Computed values

| crystal | case | theory | remark | result |
|---|---|---|---|---|
| near-surface O out-diffusion in Cu(100) | 1.7 at./nm² of O, subsurface-to-surface migration between the most stable sites, starting depth up to 2.15 Å | r²SCAN+rVV10 + harmonic transition-state theory on rescaled rev-vdW-DF2 geometries and vibrations | - | log₁₀(k/s⁻¹) at 200 °C 12.6; log₁₀(k/s⁻¹) at 300 °C 12.7; log₁₀(k/s⁻¹) at 400 °C 12.7 |
| gas-phase reaction BH3 → BH + H2 | - | transition-state theory on ωB97M(2)//ωB97M-V with Lindemann falloff | the same calculation in ωB97M-V missed its lab check on main-group rates | log10(k/s⁻¹) at 300 °C and 100 Pa N2 -22.2 |